First-principles data

Q: What does PBE0-D3(BJ)//ωB97X-D3(BJ) give for the gas-phase EI fragmentation pathway CCl3Br + e⁻ → CCl2Br + Cl⁺ + 2e⁻?
A: The thermochemical threshold energy at 0 K is 15.75 eV.

Q: What does B2GP-PLYP-D3(BJ)//ωB97X-D3(BJ) give for the gas-phase ion-pair formation e⁻ + AlMe3(NH3) → AlMe2(NH3)⁺ + CH3⁻ + e⁻ (remark: not checked against measurements)?
A: The thermochemical threshold energy at 0 K is 8.50 eV.

Task: estimate the CCSD(T)//ωB97X-D3(BJ) result for the gas-phase ion-pair formation e⁻ + PtOCl2 → PtOCl⁺ + Cl⁻ + e⁻ (remark: not checked against measurements; a ground state's spin is unsure).
Answer: thermochemical threshold energy at 0 K 9.04 eV

Q: What does r2SCAN-D4//ωB97X-D3(BJ) give for the gas-phase dissociative ionization e⁻ + GaMe3(PMe3) → GaMe3 + PMe3⁺ + 2 e⁻ (remark: not checked against measurements)?
A: The thermochemical threshold energy at 0 K is 8.33 eV.

Task: estimate the B2GP-PLYP-D3(BJ)//ωB97X-D3(BJ) result for the gas-phase EI fragmentation pathway GeOI2 + e⁻ → GeI2 + O⁺ + 2e⁻ (remark: not checked against measurements).
Answer: thermochemical threshold energy at 0 K 17.25 eV

Task: estimate the PBE0-D3(BJ)//ωB97X-D3(BJ) result for the gas-phase dissociative ionization e⁻ + SiMe3(NHtBu) → SiMe3⁺ + NHtBu + 2 e⁻ (remark: not checked against measurements).
Answer: thermochemical threshold energy at 0 K 10.38 eV

Task: estimate the CCSD(T)//ωB97X-D3(BJ) result for the gas-phase EI fragmentation pathway C4H2 + e⁻ → CHCCC + H⁺ + 2e⁻ (parent molecule: butadiyne).
Answer: thermochemical threshold energy at 0 K 19.30 eV

Q: What does r2SCAN-D4//ωB97X-D3(BJ) give for In(OH)2⁺ formation from gas-phase InCl(OH)2 (e⁻ + InCl(OH)2 → In(OH)2⁺ + Cl + 2e⁻) (remark: not checked against measurements)?
A: The thermochemical threshold energy at 0 K is 11.48 eV.

Q: What does ωB97M-V//ωB97X-D3(BJ) give for the gas-phase dissociative ionization e⁻ + Ge(allyl)Me3 → GeMe3 + allyl⁺ + 2 e⁻ (remark: not checked against measurements)?
A: The thermochemical threshold energy at 0 K is 10.79 eV.

Task: estimate the ωB97M-V//ωB97X-D3(BJ) result for the gas-phase dissociative ionization e⁻ + TaCl5(NHMe2) → TaCl5 + HNMe2⁺ + 2 e⁻ (remark: not checked against measurements).
Answer: thermochemical threshold energy at 0 K 9.56 eV

Q: What does r2SCAN-D4//ωB97X-D3(BJ) give for the gas-phase ion-pair process e⁻ + Te(SH)2 → Te(SH)⁺ + SH⁻ + e⁻ (remark: not checked against measurements; a ground state's spin is unsure)?
A: The thermochemical threshold energy at 0 K is 8.40 eV.

Task: estimate the CCSD(T)//ωB97X-D3(BJ) result for the gas-phase electron-impact dissociative ionization GeS + e⁻ → Ge⁺ + S + 2e⁻ (remark: not checked against measurements).
Answer: thermochemical threshold energy at 0 K 13.38 eV

Q: What does B2GP-PLYP-D3(BJ)//ωB97X-D3(BJ) give for the gas-phase ion-pair formation e⁻ + Se(OH) → Se⁺ + OH⁻ + e⁻ (remark: not checked against measurements)?
A: The thermochemical threshold energy at 0 K is 10.65 eV.

Q: What does B2GP-PLYP-D3(BJ)//ωB97X-D3(BJ) give for dissociative electron capture by Sn(SH)4 in the gas phase giving Sn(SH)3 + SH⁻ (remark: not checked against measurements)?
A: The thermochemical threshold energy at 0 K is 0.66 eV.

Task: estimate the B2GP-PLYP-D3(BJ)//ωB97X-D3(BJ) result for the gas-phase EI fragmentation pathway NCl2 + e⁻ → NCl + Cl⁺ + 2e⁻ (remark: not checked against measurements).
Answer: thermochemical threshold energy at 0 K 14.72 eV

Task: estimate the ωB97M-V//ωB97X-D3(BJ) result for the gas-phase dissociative electron attachment e⁻ + InMe2 → InMe⁻ + CH3 (remark: not checked against measurements).
Answer: thermochemical threshold energy at 0 K 1.01 eV

Task: estimate the r2SCAN-D4//ωB97X-D3(BJ) result for the gas-phase dissociative ionization e⁻ + SiF3I → SiF3⁺ + I + 2 e⁻ (remark: not checked against measurements).
Answer: thermochemical threshold energy at 0 K 12.54 eV

Q: What does ωB97M-V//ωB97X-D3(BJ) give for the gas-phase dissociative ionization e⁻ + GaCpMe2 → GaMe2 + Cp⁺ + 2 e⁻ (remark: not checked against measurements)?
A: The thermochemical threshold energy at 0 K is 11.23 eV.

Task: estimate the B2GP-PLYP-D3(BJ)//ωB97X-D3(BJ) result for TiI⁺ formation from gas-phase TiOI (e⁻ + TiOI → TiI⁺ + O + 2e⁻) (remark: not checked against measurements).
Answer: thermochemical threshold energy at 0 K 14.01 eV

Q: What does ωB97M-V//ωB97X-D3(BJ) give for the gas-phase dissociative electron attachment e⁻ + AlCl2(OMe) → AlCl(OMe)⁻ + Cl (remark: not checked against measurements)?
A: The thermochemical threshold energy at 0 K is 3.05 eV.

Task: estimate the r2SCAN-D4//ωB97X-D3(BJ) result for the gas-phase electron-impact dissociative ionization Al(O2CH) + e⁻ → Al⁺ + O2CH + 2e⁻ (remark: not checked against measurements).
Answer: thermochemical threshold energy at 0 K 11.19 eV

Q: What does ωB97M-V//ωB97X-D3(BJ) give for dissociative electron attachment to gas-phase MoF5 yielding MoF4⁻ + F (remark: not checked against measurements)?
A: The thermochemical threshold energy at 0 K is 1.50 eV.

Q: What does B2GP-PLYP-D3(BJ)//ωB97X-D3(BJ) give for ion-pair production in the gas phase (e + SiH2ClI → SiHClI⁺ + H⁻ + e) (remark: not checked against measurements)?
A: The thermochemical threshold energy at 0 K is 10.69 eV.

Task: estimate the ωB97M-V//ωB97X-D3(BJ) result for the gas-phase dissociative electron attachment e⁻ + InF2Cl → InFCl + F⁻ (remark: not checked against measurements).
Answer: thermochemical threshold energy at 0 K 1.10 eV

Q: What does r2SCAN-D4//ωB97X-D3(BJ) give for the gas-phase dissociative ionization e⁻ + InMe3(thf) → InMe2(thf)⁺ + CH3 + 2 e⁻ (thf: tetrahydrofuran) (remark: not checked against measurements)?
A: The thermochemical threshold energy at 0 K is 7.42 eV.

Task: estimate the B2GP-PLYP-D3(BJ)//ωB97X-D3(BJ) result for the gas-phase dissociative ionization e⁻ + RuHF3 → RuF3 + H⁺ + 2 e⁻ (remark: not checked against measurements; a ground state's spin is unsure).
Answer: thermochemical threshold energy at 0 K 15.80 eV

Q: What does B2GP-PLYP-D3(BJ)//ωB97X-D3(BJ) give for the gas-phase dissociative electron attachment e⁻ + AsHBr → AsH + Br⁻ (remark: not checked against measurements)?
A: The thermochemical threshold energy at 0 K is -0.66 eV.

Q: What does ωB97M-V//ωB97X-D3(BJ) give for the gas-phase dissociative ionization e⁻ + ZnCl(OAc) → ZnCl + OAc⁺ (rearranged) + 2 e⁻ (remark: not checked against measurements)?
A: The thermochemical threshold energy at 0 K is 12.03 eV.

Q: What does PBE0-D3(BJ)//ωB97X-D3(BJ) give for the gas-phase dissociative electron attachment e⁻ + c-C4H6F2 → C4H5F2 (SMILES FC1(F)[CH]CC1) + H⁻ (parent molecule: 1,1-difluorocyclobutane) (remark: not checked against measurements)?
A: The thermochemical threshold energy at 0 K is 3.54 eV.

Task: estimate the PBE0-D3(BJ)//ωB97X-D3(BJ) result for the gas-phase EI fragmentation pathway AlCl(OH)2 + e⁻ → Al(OH)2 + Cl⁺ + 2e⁻ (remark: not checked against measurements).
Answer: thermochemical threshold energy at 0 K 17.93 eV

Q: What does B2GP-PLYP-D3(BJ)//ωB97X-D3(BJ) give for the gas-phase dissociative electron attachment e⁻ + AsH(OMe) → As(OMe) + H⁻ (remark: not checked against measurements)?
A: The thermochemical threshold energy at 0 K is 2.25 eV.

Q: What does ωB97M-V//ωB97X-D3(BJ) give for the gas-phase ion-pair formation e⁻ + CHCl=CHCl → CHClCH⁺ (rearranged) + Cl⁻ + e⁻ (parent molecule: (Z)-1,2-dichloroethylene) (remark: not checked against measurements)?
A: The thermochemical threshold energy at 0 K is 8.34 eV.